DFT results

Calculations on the (010) surface of TiVO₄ (Cmmm) (9.8 Å slab) with DFT (LDA) (remark: doubtful: it includes the strain energy of another functional's geometry) yield an E_surf of 0.86 J m-2.